r2SCAN+rVV10 run on initially bare diamond(100), with symmetric dimers (2×1), after adsorbing 4.0 Cl per nm², 1.01 nm² cell (remark: r2SCAN+rVV10's magnetism here may be an artefact) finished: average Bader charge, before surface modification, on surface C atoms that receive 1 added Cl = -0.04 e, average Bader charge on surface C atoms with 1 added Cl, after surface modification = 0.15 e, initial mean bond distance to back-bonded C neighbours, intact bonds, for surface C that takes up 1 added Cl = 1.469 Å, mean C–C back-bond length after modification, intact back bonds of surface C bonded to 1 added Cl = 1.571 Å
r2SCAN+rVV10 run on N-covered Ru(10-10) at a coverage of 8.7 N atoms/nm², starting from the clean surface, surface unit cell of 0.92 nm² (remark: r2SCAN+rVV10's magnetism here may be an artefact) finished: average Bader charge, before surface modification, on surface Ru atoms that receive 1 added N = -0.03 e, average Bader charge on surface Ru atoms with 1 added N, after surface modification = 0.28 e, initial mean bond distance to back-bonded Ru neighbours, intact bonds, for surface Ru that takes up 1 added N = 2.642 Å, mean Ru–Ru back-bond length after modification, intact back bonds of surface Ru bonded to 1 added N = 2.652 Å
r2SCAN+rVV10 run on β-Si3N4(10-10) slab with 2.3 HBr adsorbed per nm² of its initially bare face, surface unit cell of 1.32 nm² (remark: a rebuilt layer, which a real surface needn't reach) finished: average Bader charge, before surface modification, on surface N atoms that receive 1 added H = -2.28 e, average Bader charge on surface N atoms with 1 added H, after surface modification = -2.03 e, mean N–Si back-bond length before modification, for back bonds that stay intact, surface N bonded to 1 of the added H = 1.614 Å, average length of the unbroken N–Si back bonds after surface modification, for surface N atoms with 1 added H attached = 1.692 Å
r2SCAN+rVV10 run on hydroxylated m-ZrO2 (001) surface, bridging OH density 7.5 nm⁻², following replacement of 1.9 OH nm⁻² by Br, surface unit cell of 1.07 nm² finished: average Bader charge, before surface modification, on surface Zr atoms that receive 1 added Br = 2.66 e, average Bader charge on surface Zr atoms with 1 added Br, after surface modification = 2.64 e, mean Zr–O back-bond length before modification, for back bonds that stay intact, surface Zr bonded to 1 of the added Br = 2.129 Å, average length of the unbroken Zr–O back bonds after surface modification, for surface Zr atoms with 1 added Br attached = 2.136 Å
r2SCAN+rVV10 run on anatase TiO2(001), initially without adsorbates, modified by swapping 5.5 O per square nanometre for 2 Br apiece, surface unit cell of 1.28 nm² (remark: a rebuilt layer, which a real surface needn't reach; the starting surface has a lower form) finished: average Bader charge, before surface modification, on surface Ti atoms that receive 1 added Br = 2.32 e, average Bader charge on surface Ti atoms with 1 added Br, after surface modification = 2.24 e, mean Ti–O back-bond length before modification, for back bonds that stay intact, surface Ti bonded to 1 of the added Br = 1.958 Å, average length of the unbroken Ti–O back bonds after surface modification, for surface Ti atoms with 1 added Br attached = 1.908 Å
r2SCAN+rVV10 run on initially clean Si(111)-(2×2) adatom–rest-atom surface after adsorption of 7.8 Br atoms per nm², surface unit cell of 1.53 nm² (remark: a rebuilt layer, which a real surface needn't reach) finished: average Bader charge, before surface modification, on surface Si atoms that receive 1 added Br = 0.01 e, average Bader charge on surface Si atoms with 1 added Br, after surface modification = 0.60 e, initial mean bond distance to back-bonded Si neighbours, intact bonds, for surface Si that takes up 1 added Br = 2.394 Å, mean Si–Si back-bond length after modification, intact back bonds of surface Si bonded to 1 added Br = 2.346 Å
r2SCAN+rVV10 run on 4H-SiC(000-1):H (one H per top C atom) following adsorption of 4.1 HF per square nanometre, surface unit cell of 0.98 nm² (remark: a rebuilt layer, which a real surface needn't reach; on the hexagonally stacked one of this polytype's two terraces) finished: average Bader charge, before surface modification, on surface Si atoms that receive 1 added F = 2.91 e, average Bader charge on surface Si atoms with 1 added F, after surface modification = 3.03 e, mean Si–C back-bond length before modification, for back bonds that stay intact, surface Si bonded to 1 of the added F = 1.873 Å, average length of the unbroken Si–C back bonds after surface modification, for surface Si atoms with 1 added F attached = 1.871 Å
r2SCAN+rVV10 run on pristine rutile SnO2(110) after substitution of 2 F for each of 0.8 O/nm², surface unit cell of 1.29 nm² (remark: sensitive to the slab's thickness) finished: average Bader charge, before surface modification, on surface Sn atoms that receive 1 added F = 2.55 e, average Bader charge on surface Sn atoms with 1 added F, after surface modification = 2.62 e, mean Sn–O back-bond length before modification, for back bonds that stay intact, surface Sn bonded to 1 of the added F = 2.081 Å, average length of the unbroken Sn–O back bonds after surface modification, for surface Sn atoms with 1 added F attached = 2.067 Å
r2SCAN+rVV10 run on GaN(0001) (0.75 ML NH2 and 0.25 ML NH3 filling the Ga top sites) + 1.9 HCl adsorbed per nm², surface unit cell of 1.05 nm² (remark: a rebuilt layer, which a real surface needn't reach; the polar slab has an unscreened field) finished: average Bader charge, before surface modification, on surface N atoms that receive 1 added H = -1.66 e, average Bader charge on surface N atoms with 1 added H, after surface modification = -1.49 e, mean N–Ga back-bond length before modification, for back bonds that stay intact, surface N bonded to 1 of the added H = 1.949 Å, average length of the unbroken N–Ga back bonds after surface modification, for surface N atoms with 1 added H attached = 1.951 Å